YCuP2 (Fmm2) | r2SCAN | lightness (L*): 71 | a*: -1 | color parameter b*: -3 | CIELAB chroma C*: 3